Task: estimate the the study of doping limits (r2SCAN+rVV10, against HSE06's band edges) result for ZnGeI2Br4 (space group C2/c).
Answer: n-type doping limit below the conduction-band bottom 0.79 eV

Task: estimate the r2SCAN meta-GGA result for W2MoAu2Si5 (space group P4/nmm).
Answer: calculated band gap 0.00 eV

Q: What does r2SCAN meta-GGA give for Sr2Ca2YbC3P2 (010) (space group Pnma)?
A: The adsorption energy of whole NH3 in r2SCAN is -1.13 eV.

Q: What does r2SCAN+rVV10 give for Ac2CoSi (space group P-6m2) (remark: the magnetic order is undecided)?
A: The largest atomic moment is 1.04 μB, the magnetisation is 0.00 T, the size of the spin polarisation at Fermi level is 0.00 % and the lead of parallel spins over the best other order is -3 meV per magnetic atom.